DFT results

WC predicts that NiAlGe [F-43m] has a density of states within about 0.2 eV of the Fermi energy of 0.343 states/eV per atom and a Fermi-surface average of vF of 8.910 10⁵ m/s.
PET-OMat-S+D3(BJ) (machine-learned potential) predicts that NS [P21/c] (at 6 GPa) (remark: without LO-TO splitting) has a highest optical phonon frequency at Γ of 969 1/cm.